Simulation summary

ordered BaSe₀.₅Te₀.₅ (R-3m, #166) | PET-OMAD-S (machine-learned potential) | second-order elastic constant C44 28.68 GPa | Poisson's ratio (Hill) 0.257 | polycrystalline longitudinal sound velocity 3.391 km s⁻¹ | aggregate shear-wave velocity VS 1.939 km s⁻¹ | Debye temperature (elastic) 190.1 K
RhPdCu6 (P4/mmm) | PET-OMat-S (machine-learned potential) | second-order elastic constant C44 84.08 GPa | Poisson's ratio (Hill) 0.356